Calculated properties

Compound  Symmetry  Functional  Remark  Formation energy per atom [eV per atom]
CoPt$_{7}$Si$_{2}$  I4/mmm  LAK  doubtful: it includes the strain energy of another functional's geometry  -0.53
AgBiOSe  P4/nmm  hybrid DFT (HSE06)  -  -0.66
TaWSSe$_{3}$  P$\bar{3}$m1  r2SCAN+D3(BJ)  -  -0.83
CrC$_{2}$  P6/mmm  OFR2  not the ground state  0.89